{"compound": "α-cristobalite SiO2(101) with 4.9 single silanols per nm²", "system": "C atom (in C12H14O3Y; bonded to H, O, 2 C and Y) of the adsorbed product of the step O-Y(MeCp)2* + O3 → O-Y(MeCp)(MeCpO3)* (earlier: Y(MeCp)3 binds at O-H and loses MeCp as MeCpH), coverage 0.61 per nm²", "method": "PBEsol ΔSCF on r²SCAN+rVV10 geometries", "remark": "its lab check passed, but had no case like this; the product may have lower forms", "C 1s BE (vs. E_vac of the adsorbate-free surface, one-point calibration to experiment) [eV]": 291.59}
{"compound": "SiH3N(CH3)2 adsorbed on Ni/Si-terminated NiSi(111) precovered with 1.9 acac per nm²", "system": "1.54 nm² cell, acac: acetylacetonate", "method": "RPBE//rev-vdW-DF2", "remark": "the same calculation in rev-vdW-DF2 missed its lab check on clean surfaces; an adsorbed state may be short-lived; it may split as it lands; the clean surface's cell may differ in width; it binds differently on the clean surface", "adsorption energy relative to that on the clean surface (positive = destabilized) [eV]": 0.54}